Calculated properties

r2SCAN run on Ba2ZrTiO6 (space group Fm-3m), (110)-oriented surface, 2 O termination above Ba2ZrTiO2 finished: filled surface states above valence top = 0.42 eV, tensile surface stress averaged over directions = -1.1 N/m
HSE06 run on SrMgCoF6 (space group P-31c), (10-11)-oriented surface, F termination above F and Co, from the bulk band edges finished: ionization energy = 6.80 eV
HSE06 run on tetragonal STO (space group I4/mcm), O-site vacancy (remark: sensitive to the host's soft mode; the perfect host can distort, which the reference lacks; shallow levels aren't counted) finished: only stable charge = 2 e
HSE06 run on rhodium(III) oxide(II), C incorporated on the O sublattice, 4c lattice site at (0, 0.55, 0.25) in reduced coordinates (remark: further charges may be stable) finished: transition level above valence band (0/-1) = 1.11 eV, transition level below conduction band (0/-1) = 1.43 eV, transition level above valence band (-1/-2) = 1.45 eV, transition level below conduction band (-1/-2) = 1.09 eV
r2SCAN run on HfZr2N (space group Cmc21), (021)-oriented surface, Zr termination above Zr and Zr finished: work function = 3.22 eV
r2SCAN run on CaAuGa (space group Pnma), neutral Ga-site vacancy, gallium chemical potential at its upper limit finished: unrelaxed formation energy = 1.49 eV
r2SCAN+rVV10 with HSE06 band edges run on Ba6Te3SeS2 (space group C2/m), N incorporated on the Te sublattice, Wyckoff site 4g, x = 0, y = 0.34, z = 0 finished: zero phonon line (hole capture at charge -1) = 1.33 eV, relaxation energy (hole capture at charge -1) = 0.74 eV, mean phonon energy (hole capture at charge -1) = 16 meV, lower bound on the Huang Rhys factor (hole capture at charge -1) = 47.5, classical barrier to nonradiative capture (hole capture at charge -1) = 0.12 eV, emission peak if radiative (hole capture at charge -1) = 0.59 eV
r2SCAN+rVV10 run on CdZn3Te4 (space group P-43m), (100) surface, ending in half a plane of Zn over 2 Te finished: tensile surface stress averaged over directions = -0.1 N/m
r2SCAN with HSE06 band edges run on Y3CuSiS7 (space group P63), Mg incorporated on the Y sublattice, in the growth environment that most promotes this defect (remark: further charges may be stable) finished: formation energy with Fermi level at valence band top (charge +1) = 1.63 eV, formation energy with Fermi level at valence band top (charge 0) = 1.50 eV, formation energy with Fermi level at valence band top (charge -1) = 2.08 eV
r2SCAN+rVV10 run on MnV2S6 (space group C2/m) finished: layer work function = 5.92 eV, layer net moment = 5.02 μB per formula unit, layer thickness between outermost nuclei = 3.00 Å, layer spacing in the crystal = 5.85 Å, shortest contact between layers = 3.58 Å
HSE06 run on BaSn3O4 (space group P-62c), (11-20)-oriented surface, Sn termination above Sn and 2 O, from the bulk band edges finished: ionization energy = 5.46 eV
RPA+ on HSE06's orbitals run on CsCl-type cesium bromide, Cs vacancy (V_Cs) diffusion, q = -1 (remark: not checked against measurements) finished: migration barrier (one hop, over the shortest distance, 4.33 Å) = 0.40 eV